Computed values

O vacancy with added Cl near the amorphous HfO₂/amorphous SiO₂ interface, 1.2 Å into the amorphous HfO2 from interface 1 by HISS (remark: one site in one model; a nearby site is lower; a lower state of another sort isn't counted; a lower structure may be missing; includes a wider rearrangement of the stack; not checked against measurements) => passivation reaction energy (negative if exothermic) exchanging atoms with Cl2 molecules (Fermi level at mid-gap of amorphous HfO2) -2.52 eV, passivation reaction energy (negative if exothermic) from HCl, releasing 1/2 H2 (Fermi level at mid-gap of amorphous HfO2) -1.50 eV
chlorine–nitrogen-vacancy complex in the vicinity of the Si(001)–Si₂N₂O interface, 0.2 Å into the Si from interface 1 by r²SCAN (remark: one site in one model; not checked against measurements) => passivation reaction energy (negative if exothermic) exchanging atoms with Cl2 molecules (Fermi level at mid-gap of Si) -0.79 eV, passivation reaction energy (negative if exothermic) from HCl, releasing 1/2 H2 (Fermi level at mid-gap of Si) 0.18 eV
carbon dangling bond (three silicon neighbors) with added chlorine near the interface between SiO₂ and the polar faces of 4H-SiC, 0.9 Å into the 4H-SiC from interface 2, the C face, (000-1), of 4H-SiC against SiO2 by r²SCAN (remark: one site in one model; the site was built around H, so may be tight; a lower structure may be missing; not checked against measurements) => passivation reaction energy (negative if exothermic) exchanging atoms with Cl2 molecules (Fermi level at mid-gap of 4H-SiC) 0.58 eV, passivation reaction energy (negative if exothermic) from HCl, releasing 1/2 H2 (Fermi level at mid-gap of 4H-SiC) 1.55 eV
V_N–Cl pair near the Si₃N₄/Al₀.₂₅Ga₀.₇₅N heterointerface on the polar faces, 1.4 Å into the Al0.25Ga0.75N from interface 1, the metal face, (0001), of Al0.25Ga0.75N against Si3N4 by HISS (remark: one site in one model; not checked against measurements) => passivation reaction energy (negative if exothermic) exchanging atoms with Cl2 molecules (Fermi level at mid-gap of Al0.25Ga0.75N) -1.27 eV, passivation reaction energy (negative if exothermic) from HCl, releasing 1/2 H2 (Fermi level at mid-gap of Al0.25Ga0.75N) -0.25 eV
an N dangling bond (backed by two Si) with added Cl near the interface of Si4O5N2 on Si(001), 4.5 Å into the amorphous Si4O5N2 from interface 2 by HSE06 (remark: one site in one model; the site was built around H, so may be tight; a lower structure may be missing; not checked against measurements) => passivation reaction energy (negative if exothermic) exchanging atoms with Cl2 molecules (Fermi level at mid-gap of Si) -0.21 eV, passivation reaction energy (negative if exothermic) from HCl, releasing 1/2 H2 (Fermi level at mid-gap of Si) 0.76 eV
Ge dangling bond (Ge_3≡Ge•) with added Cl near the SiO₂/Ge(001) interface, 1.0 Å into the Ge from interface 2 by r²SCAN (remark: one site in one model; the site was built around H, so may be tight; a lower structure may be missing; not checked against measurements) => passivation reaction energy (negative if exothermic) exchanging atoms with Cl2 molecules (Fermi level at mid-gap of Ge) -1.53 eV, passivation reaction energy (negative if exothermic) from HCl, releasing 1/2 H2 (Fermi level at mid-gap of Ge) -0.56 eV
a Ge dangling bond (backed by three Ge) with added Cl near the interface of HfO2 on Ge(001), 0.4 Å into the Ge from interface 1, the upper (001) face of Ge against HfO2 by r²SCAN (remark: one site in one model; the site was built around H, so may be tight; a lower structure may be missing; not checked against measurements) => passivation reaction energy (negative if exothermic) exchanging atoms with Cl2 molecules (Fermi level at mid-gap of Ge) -0.56 eV, passivation reaction energy (negative if exothermic) from HCl, releasing 1/2 H2 (Fermi level at mid-gap of Ge) 0.41 eV